- BaSrMn₂F₁₂ in No. 166: HSE06 (remark: doubtful: it includes the strain energy of another functional's geometry) enthalpy of mixing ΔH_mix from the R3̄m end members SrMnF₆ and BaMnF₆ 0.621 meV atom⁻¹